Simulation summary

| Formula | Case | Theory | Remark | Result |
|---|---|---|---|---|
| amorphous In-Zn mixed oxide with a molar In-to-Zn ratio of 2:1 | In atom (neighbours O at 2.10, 2.14, 2.16, 2.20 and 2.21 Å; nearest metal Zn at 2.92 Å; 6.45 Å from the defect) at an O vacancy holding two H (charge +1; as two H on metals; the missing O was bonded to 2 In and 2 Zn; nearest metals Zn at 2.1 Å, In at 2.3 Å, In at 2.5 Å, In at 3.0 Å and Zn at 3.3 Å) | HSE06 on r2SCAN geometries | a learned potential made the glass; the structure isn't a minimum in HSE06; this form is never the stable one in HSE06 | atomic s spin population ρ_s in the PAW sphere -0.001 electrons; p spin population ρ_p inside the atom's PAW sphere 0.000 electrons; atomic d spin population ρ_d within the PAW radius 0.000 electrons |
| amorphous In-Zn mixed oxide with a molar In-to-Zn ratio of 1:2 | O atom (neighbours Zn at 1.95 Å (which has 4 O), Zn at 1.99 Å (4 O), Zn at 2.06 Å (4 O), In at 2.22 Å (4 O); 2.88 Å from the defect) at an O vacancy holding one H (charge 0; as H on metal; the missing O was bonded to 1 In and 3 Zn; nearest metals In at 1.9 Å, Zn at 1.9 Å, In at 2.4 Å, In at 2.6 Å and Zn at 3.2 Å) | r2SCAN | a learned potential made the glass; it may ionize in a larger cell; this form is never the stable one in HSE06 | atomic s spin population ρ_s in the PAW sphere 0.005 electrons; p spin population ρ_p inside the atom's PAW sphere 0.048 electrons |
| amorphous InGaZnO4 | In atom (neighbours O at 2.04, 2.11, 2.16, 2.24 and 2.26 Å; H at 2.13 Å; nearest metal Zn at 3.04 Å; 2.13 Å from the defect) at an O vacancy holding two H (charge +1; as two H on metals; the missing O was bonded to 3 In and 1 Zn; nearest metals Zn at 1.7 Å, In at 2.3 Å, In at 2.3 Å, In at 2.5 Å and Zn at 3.0 Å) | HSE06 on r2SCAN geometries | a learned potential made the glass; the structure isn't a minimum in HSE06; this form is never the stable one in HSE06 | atomic s spin population ρ_s in the PAW sphere 0.001 electrons; p spin population ρ_p inside the atom's PAW sphere 0.007 electrons; atomic d spin population ρ_d within the PAW radius 0.011 electrons |
| amorphous Ga2O3 | O atom (neighbours Ga at 2.11 Å (which has 5 O), Ga at 2.13 Å (5 O), Ga at 2.24 Å (6 O); H at 0.979 Å; 0.98 Å from the defect) at interstitial H (charge 0; as a hydroxyl; nearest metals Ga at 2.2 Å, Ga at 2.6 Å, Ga at 2.7 Å, Ga at 2.7 Å and Ga at 2.7 Å) | LAK on r2SCAN geometries | a learned potential made the glass; this form is never the stable one in HSE06 | atomic s spin population ρ_s in the PAW sphere 0.004 electrons; p spin population ρ_p inside the atom's PAW sphere 0.056 electrons |
| amorphous Ga-Zn mixed oxide with a molar Ga-to-Zn ratio of 1:1 | O atom (neighbours Ga at 1.82 Å (which has 3 O), Ga at 1.86 Å (4 O), Zn at 2.00 Å (4 O); 2.88 Å from the defect) at an O vacancy holding one H (charge 0; as H on metal; the missing O was bonded to 1 Ga and 2 Zn; nearest metals Zn at 1.5 Å, Zn at 2.1 Å, Ga at 2.7 Å, Ga at 3.0 Å and Ga at 3.4 Å) | HSE06 on r2SCAN geometries | a learned potential made the glass; this form is never the stable one in HSE06 | atomic s spin population ρ_s in the PAW sphere 0.006 electrons; p spin population ρ_p inside the atom's PAW sphere 0.077 electrons |
| amorphous In-Ga-Zn-O (In:Ga:Zn = 2:1:2) | O atom (neighbours Zn at 1.92 Å (which has 5 O), In at 2.01 Å (4 O), In at 2.02 Å (5 O); 3.02 Å from the defect) at an O vacancy (charge +1; the missing O was bonded to 2 In and 1 Zn; nearest metals In at 2.0 Å, In at 2.1 Å, Zn at 2.3 Å, Zn at 2.9 Å and Ga at 3.6 Å) | r2SCAN | a learned potential made the glass; it may ionize in a larger cell; this form is never the stable one in HSE06 | atomic s spin population ρ_s in the PAW sphere 0.004 electrons; p spin population ρ_p inside the atom's PAW sphere 0.034 electrons |
| amorphous Ga-Zn mixed oxide with a molar Ga-to-Zn ratio of 5:1 | Ga atom (neighbours O at 1.83, 1.83, 1.85 and 1.91 Å; nearest metal Ga at 2.96 Å; 3.72 Å from the defect) at an O vacancy (charge +1; the missing O was bonded to 2 Ga and 1 Zn; nearest metals Ga at 1.6 Å, Ga at 1.7 Å, Zn at 2.2 Å, Ga at 2.9 Å and Ga at 3.2 Å) | HSE06 on r2SCAN geometries | a learned potential made the glass; this form is never the stable one in HSE06 | atomic s spin population ρ_s in the PAW sphere 0.006 electrons; p spin population ρ_p inside the atom's PAW sphere 0.004 electrons; atomic d spin population ρ_d within the PAW radius 0.001 electrons |
| amorphous In-Ga-Zn oxide (In:Ga:Zn = 1:3:2) | In atom (neighbours O at 2.10, 2.14, 2.14, 2.23, 2.24 and 2.45 Å; nearest metal Ga at 3.09 Å; 2.8 Å from the defect) at interstitial H (charge 0; as H on metal; nearest metals Zn at 1.7 Å, Zn at 1.9 Å, Zn at 2.7 Å, In at 2.8 Å and Zn at 2.8 Å) | LAK on r2SCAN geometries | a learned potential made the glass; this form is never the stable one in HSE06 | atomic s spin population ρ_s in the PAW sphere -0.001 electrons; p spin population ρ_p inside the atom's PAW sphere -0.002 electrons; atomic d spin population ρ_d within the PAW radius 0.000 electrons |